formula & case & method & remark & optical charge-transition level from charge +2 to +1, relative to the 4H-SiC VBM [eV] & energy gained by relaxing the defect in charge state +1 from the geometry of charge state +2 [eV] & 1D configuration coordinate offset ΔQ, charge states +2/+1 [amu^½ Å] \\
\hline
C atom in an interstitial position near the boundary between nitrided SiO2 and 4H-SiC polar faces & 5.5 Å into the amorphous SiO2 from interface 1, the Si face, (0001), of 4H-SiC against nitrided SiO2, bonded to 1 O + 1 Si at charge +2, bonded to 1 O + 2 Si at charge -1 & DFT-HSE06 & one site in one model; a metastable level; includes a wider rearrangement of the stack; this method missed its lab check; includes rebonding & 2.81 & 1.94 & 9.7 \\